Computed values

compound & space group & method & cell volume per atom [Å³/atom] \\
\hline
GdCuAl$_2$ & Cmmm & r2SCAN meta-GGA & 19.2 \\